formula  system  method  remark  result
Ru_3 cluster on α-Al<sub>2</sub>O<sub>3</sub>(0001) hydroxylated with 15.3 bridging OH per nm²  lowest-energy structure lying parallel to the surface  r2SCAN+rVV10  -  shortest Ru-Ru distance within the cluster 2.18 Å; shortest distance to a surface O atom 2.20 Å; net Bader charge on the cluster 0.04 e; net Hirshfeld spin moment on the cluster 1.9 μB; adhesion energy against the free cluster frozen in this shape (positive if bound) 2.05 eV
5-atom Ru cluster on α-cristobalite SiO<sub>2</sub>(101) with 4.9 F per 100 Å²  lowest-energy 3D or upright configuration  r2SCAN+rVV10  the program warned about an electronic state  shortest Ru-Ru distance within the cluster 2.24 Å; shortest distance to a surface O atom 2.13 Å; net Bader charge on the cluster 0.39 e; net Hirshfeld spin moment on the cluster 0.1 μB; adhesion energy against the free cluster frozen in this shape (positive if bound) 2.12 eV
Ru_5 supported on single-layer h-BN  lowest-energy structure lying parallel to the surface  r2SCAN+rVV10  -  shortest Ru-Ru distance within the cluster 2.24 Å; shortest distance to a surface N atom 2.22 Å; net Bader charge on the cluster 0.46 e; net Hirshfeld spin moment on the cluster 1.8 μB; adhesion energy against the free cluster frozen in this shape (positive if bound) 1.60 eV
Ru_2 cluster on the clean TiC(100) surface  lowest-energy structure lying parallel to the surface  r2SCAN+rVV10  -  shortest Ru-Ru distance within the cluster 2.60 Å; shortest distance to a surface C atom 1.96 Å; net Bader charge on the cluster 0.14 e; net Hirshfeld spin moment on the cluster 0.1 μB; adhesion energy against the free cluster frozen in this shape (positive if bound) 7.24 eV
2-atom Ru cluster on Ru(0001), with a quarter layer of O in hcp hollows (2×2)  lowest-energy structure found, surface reactions included  r2SCAN+rVV10  it reacts with the surface, and a lower structure may well be missing; the slab's magnetism may be an artefact  shortest Ru-Ru distance within the cluster 2.44 Å; shortest distance to a surface O atom 1.90 Å; net Bader charge on the cluster 0.86 e; net Hirshfeld spin moment on the cluster 1.0 μB; adhesion energy against the free cluster frozen in this shape (positive if bound) 7.71 eV
cluster of 3 Ru atoms on TiN(111) where the next N layer is replaced in full by F  lowest-energy structure found, surface reactions included  r2SCAN+rVV10  it reacts with the surface, and a lower structure may well be missing; an idealized termination  shortest Ru-Ru distance within the cluster 2.48 Å; shortest distance to a surface F atom 1.89 Å; net Bader charge on the cluster -0.86 e; net Hirshfeld spin moment on the cluster 0.0 μB; adhesion energy against the free cluster frozen in this shape (positive if bound) 5.70 eV
Ru_6 cluster on the clean GaN(10-10) surface  lowest-energy 3D or upright configuration  r2SCAN+rVV10  -  shortest Ru-Ru distance within the cluster 2.23 Å; shortest distance to a surface N atom 1.98 Å; net Bader charge on the cluster 0.61 e; net Hirshfeld spin moment on the cluster 3.0 μB; adhesion energy against the free cluster frozen in this shape (positive if bound) 9.98 eV
ruthenium cluster containing 2 atoms, supported on cobalt(0001)  lowest-energy structure lying parallel to the surface  RPBE  -  shortest Ru-Ru distance within the cluster 2.52 Å; shortest distance to a surface Co atom 2.38 Å; net Bader charge on the cluster -0.23 e; net Hirshfeld spin moment on the cluster 3.5 μB; adhesion energy against the free cluster frozen in this shape (positive if bound) 6.07 eV
a 6-atom Ru cluster on bare RuO2(110)  lowest flat-lying form  DFT-PBEsol  the slab's magnetism may be an artefact  shortest Ru-Ru distance within the cluster 2.28 Å; shortest distance to a surface O atom 1.93 Å; net Bader charge on the cluster 2.71 e; net Hirshfeld spin moment on the cluster 0.0 μB; adhesion energy against the free cluster frozen in this shape (positive if bound) 15.05 eV
adsorbed ruthenium cluster of 6 atoms on the clean Ta-terminated θ-TaN(0001) surface  lowest-energy 3D or upright configuration  DFT-PBEsol  -  shortest Ru-Ru distance within the cluster 2.34 Å; shortest distance to a surface Ta atom 2.43 Å; net Bader charge on the cluster -2.87 e; net Hirshfeld spin moment on the cluster 0.0 μB; adhesion energy against the free cluster frozen in this shape (positive if bound) 22.99 eV
adsorbed ruthenium cluster of 6 atoms on clean monoclinic ZrO<sub>2</sub>(-111)  lowest-energy 3D or upright configuration  r2SCAN+rVV10  the program warned about an electronic state  shortest Ru-Ru distance within the cluster 2.26 Å; shortest distance to a surface O atom 2.06 Å; net Bader charge on the cluster 0.38 e; net Hirshfeld spin moment on the cluster 0.0 μB; adhesion energy against the free cluster frozen in this shape (positive if bound) 6.99 eV
Ru_6 cluster supported on bare rutile TiO<sub>2</sub>(110)  lowest-energy 3D or upright configuration  r2SCAN+rVV10  depends on the slab's thickness  shortest Ru-Ru distance within the cluster 2.25 Å; shortest distance to a surface O atom 2.10 Å; net Bader charge on the cluster 1.09 e; net Hirshfeld spin moment on the cluster 1.8 μB; adhesion energy against the free cluster frozen in this shape (positive if bound) 7.55 eV